Computed values

Q: What does MACE-MPA-0 (machine-learned potential) give for tetragonal Pb2SrBaO6 [P4/mmm]?
A: The elastic stiffness c44 is 38.46 GPa, the ν_VRH is 0.287, the polycrystalline P-wave velocity is 4.810 km s⁻¹, the polycrystalline transverse sound velocity is 2.628 km s⁻¹ and the ΘD (elastic) is 345.6 K.